Calculated properties

Within r2SCAN+rVV10, BaSn3 (P63/mmc) is found to have a ΔHf of -0.54 eV per atom. In experiments on BaSn3 (P63/mmc), the formation enthalpy is -46.5 kcal/mol (298 K).